the reaction Ru(PhEt)(chd)* + O* → Ru(PhEt)* + cyclo[CH(O)CH2CH2CHCHCH]* on Ru(10-11), PhEt: ethylbenzene, chd: 1,3-cyclohexadiene / optB88-vdW//rev-vdW-DF2 (remark: this method puts whole depositions too far uphill; an adsorbed state has a lower form, perhaps behind a barrier) / reaction energy at infinite separation of the adsorbed species -2.01 eV
baddeleyite-type hafnium oxide, substitutional Sr on the Hf site adjacent to substitutional Nb on the Hf site (SrHf–NbHf), in its lowest form at each charge / HSE06 (remark: the pair may not be bound; not checked against measurements) / ε(2−/3−) − Ev 5.06 eV / pressure coefficient of ε(-2/-3) − EV 31 meV/GPa / pressure coefficient of EC − ε(-2/-3) -30 meV/GPa
tetragonal Ru2Al3 in No. 139, iridium impurity atoms dissolved, rich limits set by the pure elements or spontaneous vacancies, ignoring other compounds / PBEsol on r2SCAN geometries (remark: the same calculation in r2SCAN missed its lab check; this route is in doubt) / Ru-rich equilibrium activation enthalpy of diffusion via V_Al, with its most stable site as the zero of energy 4.15 eV / equilibrium activation energy for diffusion by the Al vacancy mechanism, relative to its most stable site (Al-rich limit) 8.07 eV
cubic aluminum antimonide in No. 216, Sb-core 90° Shockley partial with Sb on the Al site,, Burgers vector 1/6⟨112⟩, line along ⟨110⟩, glide plane (111), core structure: glide set, with the double-period reconstruction, one defect per 17.5 Å of line / r2SCAN (remark: not checked against measurements; includes the potential of a charged line, which depends on the cell) / 0/-1 charge-state transition energy at the dislocation core, referenced to the bulk valence band edge 0.35 eV / -1/-2 charge-state transition energy at the dislocation core, referenced to the bulk valence band edge 0.58 eV
aqueous cleavage of the Si-O bond of Si(OH)3-OGe(OH)3 (a cluster model of SiGe's oxide) by HO2⁻ (keeping its O-O bond), 3 further explicit waters, etchant at 1 mol/L, associative path / PBE0-D3(BJ)/SMD//B3LYP-D4 (remark: this method missed its lab check; the change with temperature is unreliable) / log₁₀(k_TST/s⁻¹) per bond (80 °C, [etchant] = 1 M) 4.0
amorphous ternary oxide containing indium and gallium in a mole ratio of 1 to 2, O atom (bonded to 3 Ga; 2.33 Å from the defect) at an O vacancy holding one H (charge -1; as H on metal; the missing O was bonded to 2 Ga; nearest metals Ga at 1.4 Å, Ga at 1.7 Å, Ga at 2.6 Å, In at 2.9 Å and In at 3.5 Å) / r2SCAN (remark: not checked against measurements; a learned potential made the glass; metals trap two of the electrons, and in HSE06 such forms are almost never as stable as charge +1; without the cell's charged background, about 0.2 eV higher per unit of positive charge; with the core hole its sign may differ) / O 1s binding energy shift in the initial-state approximation, relative to the O mean in the pristine film -0.20 eV / O 1s binding energy shift in the initial-state approximation, relative to the same atom without the defect -0.01 eV
rutile titanium dioxide, vacancy on the Ti sublattice (VTi), net spin 0 μB at charge -2 and 1 μB at charge -3, in a metastable form at charge -3 / HISS (remark: one charge is never the lowest (negative U); depends on the cell's size; the host also self-traps holes; from an extrapolated curve; such barriers missed their lab check, and real ones can be far lower) / Marcus hole-capture barrier, q = -3 1.13 eV
reaction AlH3(N(CH3)3)* → AlH2(N(CH3)3)* + H* on Al-terminated Al3Ta(110) precovered with 7.2 Cl per nm², 1.4 nm² cell / harmonic transition-state theory on optB88-vdW//rev-vdW-DF2 (remark: the same calculation in rev-vdW-DF2 missed its lab check on clean surfaces' barriers; the surface itself rearranges; an adsorbed state may be short-lived; the layer has a lower arrangement that the search missed; may include a further rebuilding of the surface; may be too fast, as any rise to the separated fragments isn't counted) / log10 of the forward rate constant in s⁻¹ at 200 °C 12.0 / log10 of the forward rate constant in s⁻¹ at 300 °C 12.1 / log10 of the forward rate constant in s⁻¹ at 400 °C 12.2